1. ScRh2Tl in Fm-3m: DFT (r2SCAN) total magnetic moment per atom 0.00 μB/atom
2. B2 Tc1 Y1 in Pnma: PBEsol, Reuss's bound at 300 K bulk modulus in the Reuss approximation at 300 K calculated with the PBEsol functional 190.4 GPa
3. Au2 Si2 Sr1 in P4/nmm: linear response in PBEsol dimensionless e-ph coupling constant 0.49
4. Sr2Pd4P3 in I-4m2: DFT (r2SCAN) crystal density 6.72 g/cm^3, formation energy ΔE_cp relative to the most competing phases -14 meV atom⁻¹, cohesive energy of the solid 4.32 eV per atom, DOS at the Fermi level 0.36 per eV per atom